{"formula": "N-for-O substitution with H introduced near the bixbyite In2O3(001)/amorphous Al2O3 heterointerface", "case": "7.2 Å into the bixbyite In2O3 from interface 1", "xc": "HISS", "remark": "one site in one model; the passivant doesn't stay bonded at the defect; not checked against measurements", "energy released on binding a free H atom, with the defect in charge state +2 both before and after [eV]": 3.20, "energy released on binding a free H atom, with the defect in charge state +1 both before and after [eV]": 3.93}
{"formula": "Rh3Pb2Se2", "sg": "R-3m", "case": "r2SCAN structure", "xc": "r²SCAN+SOC + Boltzmann transport with a constant mean free path", "remark": "not checked against measurements", "orbital magnetoresistance with the field perpendicular to the current (three-axis average, field × mean free path = 100 T nm) [%]": 1.1, "orbital magnetoresistance with the field perpendicular to the current (three-axis average, field × mean free path = 1000 T nm) [%]": 34, "longitudinal Lorentz-force magnetoresistance Δρ/ρ0 (three-axis mean, B × mean free path = 100 T nm) [%]": 0.74, "longitudinal Lorentz-force magnetoresistance Δρ/ρ0 (three-axis mean, B × mean free path = 1000 T nm) [%]": 24}
{"formula": "near-interfacial H_i defect in an a-Al2O3/a-InGa3Zn2O8 stack", "case": "1.5 Å into the amorphous InGa3Zn2O8 from interface 2, bonded to 1 O at charge +1, bonded to 1 Al + 1 Zn at charge -1", "xc": "HISS", "remark": "one site in one model; shallow levels aren't counted", "charge state stable throughout the band gap of amorphous InGa3Zn2O8 [e]": 1}
{"formula": "amorphous InGaZnO4", "case": "In atom (neighbours O at 2.10, 2.20, 2.23, 2.24 and 2.41 Å; H at 1.80 Å; nearest metal Zn at 3.09 Å; 1.8 Å from the defect) at an O vacancy holding one H (charge -1; as H on metal; the missing O was bonded to 3 In and 1 Ga; nearest metals Ga at 1.5 Å, Zn at 1.9 Å, Ga at 2.2 Å, Zn at 3.2 Å and Ga at 3.3 Å)", "xc": "DFT (r2SCAN)", "remark": "not checked against measurements; a learned potential made the glass; metals trap two of the electrons, and in HSE06 such forms are almost never as stable as charge +1; without the cell's charged background, about 0.2 eV higher per unit of positive charge; with the core hole its sign may differ", "initial-state indium 1s core-electron binding energy minus its mean value in the film without defects [eV]": -0.07, "initial-state ΔBE(In 1s) vs. the same atom without the defect [eV]": 0.16}
{"formula": "pristine m-HfO2(001)", "case": "ordered monolayer of the thiol C6H6S (R-SH → RS* + H*, R = phenyl, H* on a surface anion), 3.79 molecules per nm², 2 per cell", "xc": "optB88-vdW on rev-vdW-DF2 geometries", "remark": "not checked against measurements", "monolayer formation energy per molecule from the uncoated substrate and the vapor (negative values favorable) [eV]": -1.81}
{"formula": "*MoBr3 → *MoBr2 + *Br on Mo3Si(110) (Si-terminated)", "xc": "RPBE//rev-vdW-DF2", "energy barrier for the surface reaction from the adsorbed initial state [eV]": 0.12}
{"formula": "gaseous Sn(allyl)", "case": "name: (allyl)tin", "xc": "r²SCAN-D4//ωB97X-D3(BJ)", "remark": "not checked against measurements", "vertical IE [eV]": 6.53, "adiabatic ionization energy (AIE) [eV]": 6.49, "electron affinity (vertical) [eV]": 0.31, "adiabatic electron affinity (rearranged anion) [eV]": 0.76, "vertical detachment energy of the rearranged negative ion [eV]": 1.29}
{"formula": "the gas-phase dissociative ionization e⁻ + LaCl2(NEtMe) → LaCl2 + NEtMe⁺ (rearranged) + 2 e⁻", "xc": "PBE0-D3(BJ)//ωB97X-D3(BJ)", "remark": "not checked against measurements", "thermochemical onset at 0 K [eV]": 8.93}
{"formula": "α-Al2O3", "sg": "R-3c", "case": "Ge substitutional on Al paired with the H interstitial, charge -1, spin 1/2, about C3 symmetry, nucleus: Ge with 1 H at 1.48 Å and 3 O at 1.95 Å, part of the defect and with the most spin", "xc": "PBEsol on HSE06 geometries", "CQ(⁷³Ge) [MHz]": 110, "Voronoi atomic spin population ρ [electrons]": 0.428}
{"formula": "MoSi2", "sg": "I4/mmm", "case": "random distribution of interstitial hydrogen, 12.2 per 100 lattice sites", "xc": "DFT (PBEsol)", "smallest nearest-neighbour separation between hydrogen atoms [angstrom]": 2.04, "closest H···Mo contact [angstrom]": 1.82, "closest H···Si contact [angstrom]": 1.71, "smallest nearest-neighbour separation between molybdenum atoms [angstrom]": 3.17, "closest Mo···Si contact [angstrom]": 2.46, "smallest nearest-neighbour separation between silicon atoms [angstrom]": 2.43}
{"formula": "free-electron attachment to vapor-phase MoO2Cl2(OH2) releasing one chlorine atom and leaving MoO2Cl(OH2)⁻ as a loosely bound adduct of its fragments", "xc": "B2GP-PLYP-D3(BJ)//ωB97X-D3(BJ)", "remark": "not checked against measurements; a ground state's spin is unsure", "thermochemical onset at 0 K [eV]": 1.98}
{"formula": "fluorosilicate glass (SiOF) with 7% F (modelled as Si36F8O68)", "case": "reaction Si-F + H2O → Si-OH + HF of one molecule with one Si-F bond, at one 1.58 Å bond picked for a low transition state, with the attacked Si bonded to 1 F and 3 O, and the leaving F to 1 Si", "xc": "PBE0-D3(BJ) on r²SCAN+rVV10 geometries", "remark": "not checked against measurements; the glass is a bond-switching model", "reactant complex energy with respect to the isolated molecule and the empty glass [eV]": 0.38}
{"formula": "polar o-HfO2 with 3.12% of the cations replaced by Sr and 1.56% of the O sites left vacant as compensation", "case": "(001) film at -3% biaxial strain, one quasi-random Hf31SrO63 cell", "xc": "DFT (PBEsol)", "remark": "not checked against measurements", "mean static relative permittivity at constant strain": 20.4, "low-frequency dielectric constant along the growth direction at constant strain": 22.1, "⟨ε∞⟩": 5.11, "εa at fixed strain (static, long axis)": 18.1, "ε22(0), electronic plus ionic, at fixed strain": 21.0, "ε33^S (static, polar axis c)": 22.1}
{"formula": "reaction Mo((CH3)3CN)2(N(CH3)2)2* → Mo((CH3)3CN)2(N(CH3)2)* + N(CH3)2* on Mo(110) precovered with 3.4 C2H5 per nm²", "case": "1.75 nm² cell", "xc": "harmonic transition-state theory on optB88-vdW//rev-vdW-DF2", "remark": "the same calculation in rev-vdW-DF2 missed its lab check on clean surfaces' barriers; the barrier may be too high, as the path starts above the reactants' lowest state; may be too fast, as any rise to the separated fragments isn't counted", "log10 γ (reaction probability per gas-phase collision with the surface, no blocking by the layer, 300 °C)": 0.0}
{"formula": "lanthanum- and silicon-doped Pca2_1 ZrO2 with the two dopants on 6.25% and 3.12% of the cation sites respectively and 1.56% of the O sites vacant for charge compensation", "case": "stress-free, one quasi-random Zr29La2SiO63 cell", "xc": "r²SCAN+rVV10", "mean atomic charge of La from Bader analysis [e]": 2.15, "mean atomic charge of Zr from Bader analysis [e]": 2.69, "mean atomic charge of Si from Bader analysis [e]": 3.30, "mean atomic charge of O from Bader analysis [e]": -1.36}
{"formula": "CH3CH(CH2)OH on the (0001) surface of ruthenium", "xc": "RPBE//rev-vdW-DF2", "remark": "the same calculation in rev-vdW-DF2 missed its lab check", "ΔE_form with CH4, H2O and H2 gases as the energy reference [eV]": 3.16}